Simulation summary

compound; space group; method; absorption cross section per unit volume of a small sphere in water from 400 to 700 nm [μm²/μm³]; absorption cross section per unit volume of a small sphere in water from 700 to 1350 nm [μm²/μm³]
La2Rh2Si; C2/c; r²SCAN; 13; 4.6